Calculated properties

| Formula | Symmetry | Case | Method | Remark | ΔHf (EF = E_VBM + Eg/2) [eV] |
|---|---|---|---|---|---|
| MgCd3O4 | P-43m, No. 215 | cadmium-on-magnesium antisite (CdMg), growth conditions giving the lowest defect formation energy | r2SCAN with HSE06 band edges | - | -0.08 |
| Hf3O3N2 | Cm, No. 8 | aluminum replacing hafnium (AlHf), Wyckoff site 2a, (x, y, z) = (0.73, 0, 0.88), atomic chemical potentials minimizing the defect formation energy | r2SCAN with HSE06 band edges | - | 1.80 |
| Na2Te2O5 | C2/c | Nb on Te's site, site 8f at 0.06 0.5 0.18, in the growth that favours it most | r2SCAN with HSE06 band edges | - | 2.15 |
| stibiocolumbite (NbSbO4) | - | oxygen vacancy (VO), Wyckoff site 4a, (x, y, z) = (0.08, 0.7, 0.44), atomic chemical potentials minimizing the defect formation energy | r2SCAN with HSE06 band edges | further charges may be stable | 0.43 |
| In3AlSb4 | P-43m, No. 215 | manganese replacing indium (MnIn), growth conditions giving the lowest defect formation energy | r2SCAN+rVV10 with HSE06 band edges | further charges may be stable | 0.74 |
| BiSb3O9 | P21/m | W on Sb's site, site 2a at 0 0 0, in equilibrium with the phases into which the crystal would decompose | r2SCAN with HSE06 band edges | further charges may be stable | -0.20 |
| scandium carbodiimide | R-3c, No. 167 | manganese replacing scandium (MnSc), chemical potentials set by the host's decomposition products | r2SCAN with HSE06 band edges | - | 1.02 |
| Ca2BiF | P21/c, No. 14 | interstitial calcium (Ca(i)), growth conditions giving the lowest defect formation energy | r2SCAN+rVV10 with HSE06 band edges | further charges may be stable | 1.31 |
| YSc2N3 | P-3m1, No. 164 | oxygen replacing nitrogen (ON), 2d (1/3, 2/3, z) with z = 0.82, growth limit where the defect's ΔHf is lowest | r2SCAN with HSE06 band edges | further charges may be stable; Its formation energy is below zero at every Fermi level, so either the crystal takes up this defect in bulk, or a competing phase that would limit it isn't listed | -0.93 |
| MgCd7O8 | P3m1, No. 156 | magnesium-on-cadmium antisite (MgCd), Wyckoff position 1b at (1/3, 2/3, 0.49), growth conditions that minimize the defect formation energy | r2SCAN with HSE06 band edges | - | 0.05 |
| Ba2ZnN2 | I4/mmm, No. 139 | promethium replacing barium (PmBa), growth conditions giving the lowest defect formation energy | r2SCAN with HSE06 band edges | further charges may be stable | 0.21 |
| digallium tritelluride | Cc, No. 9 | manganese replacing gallium (MnGa), Wyckoff site 4a, (x, y, z) = (0, 0.09, 0), atomic chemical potentials minimizing the defect formation energy | r2SCAN+rVV10 with HSE06 band edges | further charges may be stable | 0.11 |